Calculated properties

| compound | symmetry | case | method | remark | mean electron mass [electron masses] |
|---|---|---|---|---|---|
| BrCuIn2Se3 | P1, No. 1 | uniaxially strained by +2% along [100] | DFT-PBEsol | - | 0.16 |
| AsGa2P | Cm, No. 8 | - | GLLB-SC | - | 0.17 |
| Cs2Li2O4Si | P-1, No. 2 | - | DFT-PBE | - | 0.47 |
| N2NbTa | C2, No. 5 | uniaxially strained by -1.2% along [100] | DFT-PBE | doubtful | 0.48 |